{"compound": "Na2PrDyO4", "space_group": "I-4m2", "method": "r2SCAN", "shortest Dy–O distance [Å]": 2.26, "shortest Na–O distance [Å]": 2.35, "shortest Pr–O distance [Å]": 2.38}
{"compound": "CaHg2CdF8", "space_group": "I-4m2", "method": "r2SCAN", "shortest Cd–F distance [Å]": 2.35, "shortest Ca–F distance [Å]": 2.36, "shortest Hg–F distance [Å]": 2.40}
{"compound": "LaYAg4", "space_group": "Cmmm", "method": "r2SCAN", "Ag–Ag nearest-neighbor distance [Å]": 3.01, "shortest Y–Ag distance [Å]": 3.03, "shortest La–Ag distance [Å]": 3.12}
{"compound": "Y2V2Fe15", "space_group": "R-3m", "method": "r2SCAN", "Fe–Fe nearest-neighbor distance [Å]": 2.46, "V–V nearest-neighbor distance [Å]": 2.49, "shortest Y–Fe distance [Å]": 3.01}